Formula; System; Method; Remark; Isotropic ⁹¹Zr hyperfine coupling a [MHz]
monoclinic O2Zr; F atom occupying an O lattice site (FO), charge 0, spin 1/2, on the O site with 3 Zr at a mean 2.09 Å, about C1 symmetry, nucleus: Zr with 7 O at 2.07 to 2.29 Å, 3.32 Å from the atom with the most spin; PBEsol on HSE06 geometries; "hardly checked against measurements for such a metal; much of the isotropic part may be the PAW potential's error; the isotropic part is numerically unsure by about 3 MHz; the orbital term is left out, and may be large; the isotropic part lacks core polarization"; 10.9